Zr4TaC4 (zirconium tantalum carbide) in I4/m, No. 87
functional: PBEsol
ρ: 8.02 g/cc
energy relative to competing phases: 66 meV/atom
density of states at the Fermi energy: 0.54 per eV per atom

K2Fe4O7 in P-31m
functional: r²SCAN+U
ρ: 4.26 g/cc
energy relative to competing phases: -5 meV/atom

NbSe5 in Cmcm
functional: r2SCAN
ρ: 5.15 g/cc
energy relative to competing phases: 71 meV/atom
E_coh: 3.66 eV atom⁻¹
density of states at the Fermi energy: 0.24 per eV per atom

Bi4MnFe3O12 (bismuth manganese iron oxide) in P1, No. 1
functional: r²SCAN+U
ρ: 8.27 g/cc
energy relative to competing phases: 17 meV/atom

ScSe (scandium monoselenide) in P63/mmc, No. 194
functional: r2SCAN
ρ: 4.98 g/cc
energy relative to competing phases: 26 meV/atom
E_coh: 5.09 eV atom⁻¹
density of states at the Fermi energy: 0.58 per eV per atom

CaAu2O4 (calcium gold oxide) in I41/a, No. 88
functional: r2SCAN
ρ: 9.09 g/cc
energy relative to competing phases: -215 meV/atom
E_coh: 4.14 eV atom⁻¹

Cu2CdSiS4 in Pmn21
functional: r2SCAN
ρ: 4.30 g/cc
energy relative to competing phases: -17 meV/atom
E_coh: 3.80 eV atom⁻¹
experiment: density = 4.2621 g/cm³ (low-temperature, orthorhombic, X-ray density)

CdCu2GeS3Se in Cm, No. 8
functional: r2SCAN
ρ: 4.92 g/cc
energy relative to competing phases: 14 meV/atom
E_coh: 3.51 eV atom⁻¹

1T-zirconium ditelluride
functional: r²SCAN+rVV10
ρ: 6.17 g/cc
energy relative to competing phases: -72 meV/atom
E_coh: 4.69 eV atom⁻¹
density of states at the Fermi energy: 0.19 per eV per atom
experiment: density = 6.38 g/cm³, cohesive energy = 4.58 eV per atom (heats of formation)

Ba2ZnS3 (barium zinc sulfide) in Cmc21, No. 36, ISPIN = 1
functional: r2SCAN
ρ: 3.75 g/cc
E_coh: 4.18 eV atom⁻¹
experiment: Ba2ZnS3 (orthorhombic, Pnma): density = 4.5 g/cm³ (experimental)

Ru7Ge in Cmmm
functional: r2SCAN
ρ: 11.82 g/cc
energy relative to competing phases: 147 meV/atom
E_coh: 5.92 eV atom⁻¹
density of states at the Fermi energy: 0.78 per eV per atom

Sr2VBr6 (strontium vanadium bromide) in C2/m, No. 12
functional: r²SCAN+U+rVV10
ρ: 4.19 g/cc
energy relative to competing phases: 66 meV/atom